DFT results

r2SCAN run on Mg2In6Bi in C2/m finished: hull distance = 93 meV/atom